First-principles data

BaMoO₄(001) grown on WSe₂(0001) by r2SCAN+rVV10 with HSE06 band edges → valence offset (film less substrate) -2.93 eV, conduction offset (film less substrate) 1.18 eV
NaI(100) grown on SrSe(100) by r2SCAN+rVV10 with HSE06 band edges → valence offset (film less substrate) -0.873 eV, conduction offset (film less substrate) 0.656 eV
Sb₂Se₃(100) grown on AlAs(110) by r2SCAN+rVV10 with HSE06 band edges → valence offset (film less substrate) -0.434 eV, conduction offset (film less substrate) -1.07 eV
Ba₃In₂O₆(001) grown on NaI(100) by r2SCAN+rVV10 with HSE06 band edges → valence offset (film less substrate) 0.345 eV, conduction offset (film less substrate) -2.01 eV
F-43m AlP(110) on Fm-3m CaF2(110), fit 4 by r2SCAN+rVV10 with HSE06 band edges → valence offset (film less substrate) 4.93 eV, conduction offset (film less substrate) -2.30 eV
MnF₂(100) grown on Ge(110) by r2SCAN+rVV10 with HSE06 band edges → valence offset (film less substrate) -3.05 eV, conduction offset (film less substrate) 1.10 eV
R-3m Ba3P2O8(01-15) on Cm AlGa3N4(010) [wurtzite (11-20)] by r2SCAN+rVV10 with HSE06 band edges → valence offset (film less substrate) -2.06 eV, conduction offset (film less substrate) 1.27 eV
P63/mmc BaNiO3(10-10) on C2/m Ga2O3(100) by r2SCAN+rVV10 with HSE06 band edges → valence offset (film less substrate) 0.614 eV, conduction offset (film less substrate) -0.357 eV